Calculations on AgZn2(PO4)2 in P21/c with r2SCAN meta-GGA yield an E_form of -1.89 eV/atom.
With r2SCAN meta-GGA, we obtain for MoGa2Si in P4/mmm an E_form of -0.07 eV/atom.
Calculations on CrRuO4 in I41md with r²SCANh yield an E_form of -1.70 eV/atom.
With r2SCAN meta-GGA, we obtain for CaHf5Pd in C2/m an E_form of -0.17 eV/atom.
Calculations on F8PdZr in Pc with r²SCAN+rVV10 yield an E_form of -2.70 eV/atom.
As measured, SrC2 (I4/mmm) has a formation enthalpy of -18 kcal/mol (298 K). Calculations on SrC2 in R-3m with r2SCAN meta-GGA yield an E_form of 0.26 eV/atom.
Calculations on KInTe2 in I4/mcm with r²SCAN+rVV10 yield an E_form of -0.88 eV/atom.
Calculations on Fe11Mo6O32 in P-42m with r²SCAN+U yield an E_form of -1.74 eV/atom.
Calculations on Fe3Nb5 in P4/mmm with r2SCAN meta-GGA yield an E_form of 0.06 eV/atom.
With r2SCAN meta-GGA, we obtain for BeMn in P4/mmm (non-spin-polarized) an E_form of 0.25 eV/atom.
With r2SCAN meta-GGA, we obtain for ordered W0.5Mo0.5N2 in C2 an E_form of -0.29 eV/atom.
With r2SCAN meta-GGA, we obtain for O5Sr2W in P2_1/c an E_form of -2.84 eV/atom.
Calculations on O3SbY in Pnma with r2SCAN meta-GGA yield an E_form of -2.57 eV/atom.
With r²SCAN+rVV10, we obtain for S5SbScSn in P-1 an E_form of -0.91 eV/atom.
Calculations on ordered Mn2Ga0.5Al2.5 in C2/m with r2SCAN meta-GGA yield an E_form of -0.21 eV/atom.
With r²SCAN+U+rVV10, we obtain for Ni3SnO5 in P3 an E_form of -1.43 eV/atom.
Calculations on Cs2Au4Sn in F-43m with r2SCAN meta-GGA yield an E_form of -0.40 eV/atom.
Calculations on CFGaO3 in P2_1 with r²SCAN+rVV10 yield an E_form of -1.92 eV/atom.
With r²SCAN+rVV10, we obtain for Mg2HfSnN4 in I-4 an E_form of -1.03 eV/atom.
Measurements on AsCrO4 (phase not stated) find a formation enthalpy of -1062.1 kJ/mol (298.15 K). Calculations on AsCrO4 in I4_1md with r²SCAN+U yield an E_form of -1.81 eV/atom.
Calculations on Fe2TiSi in Fm-3m with r2SCAN meta-GGA yield an E_form of -0.53 eV/atom.
Calculations on Co3Ga in P4/mmm with r2SCAN meta-GGA yield an E_form of -0.06 eV/atom.
With r²SCAN+rVV10, we obtain for Mn2Sb4Zn3 in Pm an E_form of -0.07 eV/atom.
With r²SCAN+rVV10, we obtain for Cu3Ge2Sb5 in P1 an E_form of 0.04 eV/atom.
Calculations on NTaY in P4/nmm with r2SCAN meta-GGA yield an E_form of -1.29 eV/atom.
With r2SCAN meta-GGA, we obtain for KCuFe2S4 in Cc an E_form of -0.76 eV/atom.
With r²SCAN+rVV10, we obtain for S4W in P-1 an E_form of -0.41 eV/atom.
With r2SCAN meta-GGA, we obtain for Al2S5SrZn in Pna2_1 an E_form of -1.42 eV/atom.
Calculations on BeH6Rb2Sr in Pmc2_1 with r2SCAN meta-GGA yield an E_form of -0.41 eV/atom.
Calculations on Ge3MoSe6 in P-1 with r²SCAN+rVV10 yield an E_form of -0.39 eV/atom.
With r2SCAN meta-GGA, we obtain for AgAl2Cr in Pmma an E_form of -0.11 eV/atom.
With r2SCAN meta-GGA, we obtain for N4Ta3 in Cmmm an E_form of -1.16 eV/atom.